* a free-standing (101) film of 6 cation layers cut from tetragonal (P42/nmc) ZrO2, indexed on a 3.6 × 3.6 × 5.2 Å cell, with 2 H2O taken up on each face per 45 Å² cell: one-shot HSE06 on r2SCAN+rVV10 orbitals and geometries (remark: not checked against measurements; sensitive to the arrangement of H) ionisation potential shift relative to the clean slab (measured from the bulk valence band maximum, averaged over the two faces) -0.60 eV